Calculated properties

Ga-Zn-O in the amorphous phase (Ga:Zn at. ratio 1:1), O atom (bonded to 1 Ga and 2 Zn; 2.84 Å from the defect) at an O vacancy (charge 0; the missing O was bonded to 1 Ga and 3 Zn; nearest metals Zn at 1.6 Å, Ga at 1.6 Å, Zn at 1.8 Å, Ga at 3.0 Å and Zn at 3.0 Å)
functional: r²SCAN
remark: such values missed their lab check; a learned potential made the glass
NQCC C_Q for ¹⁷O: 4.97 MHz
quadrupole asymmetry parameter η: 0.63

In-Ga-Zn oxide (amorphous, 1:3:6 metal atomic ratio), O atom (bonded to 2 Ga and 1 Zn at 1.84 to 1.96 Å), defect-free, melt-quenched sample 6
functional: LAK on r²SCAN geometries
remark: such values missed their lab check; a learned potential made the glass
NQCC C_Q for ¹⁷O: 4.98 MHz

In-Zn-O in the amorphous phase (In:Zn at. ratio 2:1), O atom (bonded to 4 In; 3.55 Å from the defect) at interstitial H (charge -1; as a hydroxyl; nearest metals Zn at 2.4 Å, In at 2.6 Å, In at 2.7 Å, Zn at 2.8 Å and In at 2.9 Å)
functional: r²SCAN
remark: such values missed their lab check; a learned potential made the glass; it may ionize in a larger cell; metals trap two of the electrons, and in HSE06 such forms are almost never as stable as charge +1; includes a lasting rearrangement of the glass; the sign means little, as η is near 1
NQCC C_Q for ¹⁷O: -2.26 MHz
quadrupole asymmetry parameter η: 1

amorphous In-Ga oxide (In:Ga = 1:5), O atom (bonded to 1 In and 2 Ga at 1.82 to 2.14 Å) (the lower in coupling of 2 such), defect-free, quenched sample 4
functional: r²SCAN with semicore states
remark: such values missed their lab check; a learned potential made the glass
NQCC C_Q for ¹⁷O: 4.46 MHz

In-Ga-Zn oxide (amorphous, 2:3:1 metal atomic ratio), O atom (bonded to 2 In and 1 Ga; 3.29 Å from the defect) at an O vacancy holding two H (charge +2; as one H on metal and a hydroxyl; the missing O was bonded to 2 In and 1 Ga; nearest metals Ga at 1.8 Å, In at 2.1 Å, In at 2.5 Å, Ga at 2.9 Å and Zn at 3.1 Å)
functional: r²SCAN
remark: such values missed their lab check; a learned potential made the glass
NQCC C_Q for ¹⁷O: 5.22 MHz
quadrupole asymmetry parameter η: 0.31

Ga-Zn-O in the amorphous phase (Ga:Zn at. ratio 2:1), O atom (bonded to 3 Ga at 1.82 to 2.00 Å), defect-free, melt-quenched sample 4
functional: LAK on r²SCAN geometries
remark: such values missed their lab check; a learned potential made the glass
NQCC C_Q for ¹⁷O: -4.03 MHz

glassy Ga2O3, O atom (neighbours Ga at 1.86 Å (which has 4 O), Ga at 1.88 Å (4 O), Ga at 1.91 Å (4 O); 3.26 Å from the defect) at an O vacancy holding one H (charge +1; as H on metal; the missing O was bonded to 3 Ga; nearest metals Ga at 1.9 Å, Ga at 2.1 Å, Ga at 2.1 Å, Ga at 3.0 Å and Ga at 3.2 Å)
functional: LAK on r²SCAN geometries
remark: such values missed their lab check; a learned potential made the glass
NQCC C_Q for ¹⁷O: 5.77 MHz
quadrupole asymmetry parameter η: 0.37

In-Ga-Zn oxide (amorphous, 1:4:1 metal atomic ratio), O atom (bonded to 1 In, 1 Ga and 1 Zn; 3.73 Å from the defect) at an O vacancy (charge 0; the missing O was bonded to 1 In and 2 Ga; nearest metals Ga at 1.8 Å, In at 1.8 Å, Ga at 2.6 Å, Ga at 3.3 Å and Ga at 3.3 Å)
functional: LAK on r²SCAN geometries
remark: such values missed their lab check; a learned potential made the glass
NQCC C_Q for ¹⁷O: -3.64 MHz

amorphous Ga-Zn oxide (Ga:Zn = 5:1), O atom (bonded to 2 Ga and 1 Zn; 3.71 Å from the defect) at interstitial H (charge -1; as H on metal; nearest metals Ga at 1.6 Å, Ga at 1.6 Å, Ga at 2.9 Å, Ga at 3.0 Å and Ga at 3.3 Å)
functional: r²SCAN
remark: such values missed their lab check; a learned potential made the glass; usually not the lowest form at this charge
NQCC C_Q for ¹⁷O: 5.99 MHz
quadrupole asymmetry parameter η: 0.52

In-Ga-O in the amorphous phase (In:Ga at. ratio 2:1), O atom (bonded to 3 In and 1 Ga; 3.55 Å from the defect) at an O vacancy holding one H (charge -1; as H on metal; the missing O was bonded to 4 In; nearest metals In at 2.0 Å, In at 2.2 Å, In at 2.4 Å, In at 2.6 Å and Ga at 3.4 Å)
functional: LAK on r²SCAN geometries
remark: such values missed their lab check; a learned potential made the glass; it may ionize in a larger cell; metals trap two of the electrons, and in HSE06 such forms are almost never as stable as charge +1; includes a lasting rearrangement of the glass
NQCC C_Q for ¹⁷O: 2.25 MHz

In-Ga-O in the amorphous phase (In:Ga at. ratio 3:1), O atom (bonded to 3 In and 1 Ga; 3.23 Å from the defect) at an O vacancy holding one H (charge +1; as H on metal; the missing O was bonded to 4 In; nearest metals In at 2.2 Å, In at 2.3 Å, In at 2.3 Å, In at 2.4 Å and In at 3.6 Å)
functional: r²SCAN
remark: such values missed their lab check; a learned potential made the glass
NQCC C_Q for ¹⁷O: -1.87 MHz
quadrupole asymmetry parameter η: 0.69

In-Ga-Zn oxide (amorphous, 3:2:1 metal atomic ratio), O atom (bonded to 2 In and 1 Ga; 3.27 Å from the defect) at an O vacancy holding two H (charge 0; as two H on metals; the missing O was bonded to 2 In and 1 Ga; nearest metals Ga at 2.0 Å, In at 2.0 Å, In at 2.2 Å, Ga at 3.2 Å and Ga at 3.4 Å)
functional: LAK on r²SCAN geometries
remark: such values missed their lab check; a learned potential made the glass
NQCC C_Q for ¹⁷O: 5.33 MHz

In-Zn-O in the amorphous phase (In:Zn at. ratio 1:5), O atom (bonded to 2 In and 2 Zn; 3.59 Å from the defect) at interstitial H (charge -1; as a hydroxyl; nearest metals Zn at 2.5 Å, Zn at 2.5 Å, Zn at 2.6 Å, Zn at 2.7 Å and In at 2.9 Å)
functional: HSE06 on r²SCAN geometries
remark: such values missed their lab check; a learned potential made the glass; it may ionize in a larger cell; metals trap two of the electrons, and in HSE06 such forms are almost never as stable as charge +1; includes a lasting rearrangement of the glass
NQCC C_Q for ¹⁷O: 2.90 MHz

amorphous In-Ga oxide (In:Ga = 1:2), O atom (bonded to 3 Ga; 3.68 Å from the defect) at interstitial H (charge -1; as a hydroxyl; nearest metals Ga at 2.5 Å, In at 2.7 Å, Ga at 2.8 Å, Ga at 3.0 Å and In at 3.1 Å)
functional: HSE06 on r²SCAN geometries
remark: such values missed their lab check; a learned potential made the glass; metals trap two of the electrons, and in HSE06 such forms are almost never as stable as charge +1
NQCC C_Q for ¹⁷O: 6.18 MHz

In-Ga-Zn oxide (amorphous, 2:1:3 metal atomic ratio), O atom (bonded to 2 Ga and 1 Zn at 1.84 to 1.97 Å), defect-free, melt-quenched sample 4
functional: LAK on r²SCAN geometries
remark: such values missed their lab check; a learned potential made the glass
NQCC C_Q for ¹⁷O: 4.42 MHz

a-InGaZnO4 (cooling rate 3 K/ps), O atom (bonded to 2 In and 1 Zn at 1.93 to 2.09 Å), defect-free, melt-quenched sample 6
functional: r²SCAN with semicore states
remark: such values missed their lab check; a learned potential made the glass
NQCC C_Q for ¹⁷O: 3.89 MHz

Ga-Zn-O in the amorphous phase (Ga:Zn at. ratio 1:5), O atom (bonded to 4 Zn at 1.98 to 2.05 Å), defect-free, melt-quenched sample 6
functional: LAK on r²SCAN geometries
remark: such values missed their lab check; a learned potential made the glass
NQCC C_Q for ¹⁷O: 1.72 MHz

In-Ga-Zn oxide (amorphous, 4:1:1 metal atomic ratio), O atom (bonded to 3 In and 1 Ga; 3.60 Å from the defect) at interstitial H (charge -1; as a hydroxyl; nearest metals Zn at 2.4 Å, In at 2.7 Å, In at 3.1 Å, Ga at 3.1 Å and Ga at 3.2 Å)
functional: HSE06 on r²SCAN geometries
remark: such values missed their lab check; a learned potential made the glass; it may ionize in a larger cell; metals trap two of the electrons, and in HSE06 such forms are almost never as stable as charge +1; includes a lasting rearrangement of the glass
NQCC C_Q for ¹⁷O: -2.75 MHz

Ga-Zn-O in the amorphous phase (Ga:Zn at. ratio 1:2), O atom (bonded to 2 Ga and 1 Zn; 2.77 Å from the defect) at an O vacancy holding one H (charge +1; as H on metal; the missing O was bonded to 3 Ga; nearest metals Ga at 1.8 Å, Ga at 1.9 Å, Ga at 2.5 Å, Zn at 3.4 Å and Zn at 3.6 Å)
functional: r²SCAN
remark: such values missed their lab check; a learned potential made the glass; includes a lasting rearrangement of the glass
NQCC C_Q for ¹⁷O: 5.29 MHz
quadrupole asymmetry parameter η: 0.59

amorphous In-Zn oxide (In:Zn = 5:1), O atom (bonded to 3 In at 2.12 to 2.27 Å), defect-free, quenched sample 4
functional: LAK on r²SCAN geometries
remark: such values missed their lab check; a learned potential made the glass
NQCC C_Q for ¹⁷O: 4.31 MHz

amorphous In-Zn oxide (In:Zn = 1:3), O atom (bonded to 3 In and 1 Zn; 2.36 Å from the defect) at an O vacancy (charge +2; the missing O was bonded to 2 In and 1 Zn; nearest metals In at 2.4 Å, In at 2.4 Å, Zn at 2.7 Å, Zn at 3.0 Å and Zn at 3.4 Å)
functional: r²SCAN
remark: such values missed their lab check; a learned potential made the glass
NQCC C_Q for ¹⁷O: 3.74 MHz
quadrupole asymmetry parameter η: 0.47

In-Ga-Zn oxide (amorphous, 2:1:2 metal atomic ratio), O atom (bonded to 2 In and 2 Ga; 2.90 Å from the defect) at an O vacancy holding two H (charge +2; as one H on metal and a hydroxyl; the missing O was bonded to 2 In and 1 Zn; nearest metals In at 1.8 Å, Zn at 2.5 Å, Zn at 2.7 Å, In at 2.8 Å and Zn at 3.2 Å)
functional: HSE06 on r²SCAN geometries
remark: such values missed their lab check; a learned potential made the glass; the structure isn't a minimum in HSE06; includes a lasting rearrangement of the glass
NQCC C_Q for ¹⁷O: 2.61 MHz

glassy In2O3, O atom (of a hydroxyl; neighbours In at 2.21 Å (which has 6 O), In at 2.24 Å (6 O), In at 2.25 Å (6 O); H at 0.969 Å; 0.97 Å from the defect) at two interstitial H from a split H2 (charge 0; as one H on metal and a hydroxyl; the metals nearest to either H are In at 1.7 Å, In at 2.7 Å, In at 2.8 Å, In at 2.9 Å and In at 3.2 Å)
functional: r²SCAN
remark: such values missed their lab check; a learned potential made the glass; includes a lasting rearrangement of the glass
NQCC C_Q for ¹⁷O: -5.94 MHz
quadrupole asymmetry parameter η: 0.11

In-Ga-Zn oxide (amorphous, 2:1:1 metal atomic ratio), O atom (bonded to 3 In and 1 Ga; 3.77 Å from the defect) at an O vacancy holding two H (charge 0; as two H on metals; the missing O was bonded to 3 In; nearest metals In at 1.9 Å, In at 2.1 Å, In at 2.3 Å, In at 3.1 Å and Ga at 3.4 Å)
functional: LAK on r²SCAN geometries
remark: such values missed their lab check; a learned potential made the glass
NQCC C_Q for ¹⁷O: 1.66 MHz